## Pd3Bi2S2 (I2_13)
DFT (r2SCAN) results
formation energy per atom: -0.39 eV per atom